Calculated properties

Crystal; Case; Method; Remark; Result
gas-phase reaction AsCl3 + H2O → AsCl2(OH) + HCl; -; transition-state theory on ωB97M-V//PBE0-D3(BJ); "not checked against measurements; the barrier from the reactants' complex may be much higher"; "log10 of the pseudo-first-order rate constant in s⁻¹ at 100 Pa of co-reactant and 200 °C -4.5; log10 of the pseudo-first-order rate constant in s⁻¹ at 100 Pa of co-reactant and 300 °C -3.3; log10 of the pseudo-first-order rate constant in s⁻¹ at 100 Pa of co-reactant and 400 °C -2.4"
amorphous In-Ga-Zn-O (In:Ga:Zn = 4:2:3); In atom (bonded to 6 O at 2.04 to 2.30 Å), quenched, defect-free, sample ID 6; HSE06 on r2SCAN geometries; "such values missed their lab check, which had only other elements; a learned potential made the glass; the sign means little, as η is near 1"; nuclear quadrupole interaction constant C_Q(¹¹⁵In) 251 MHz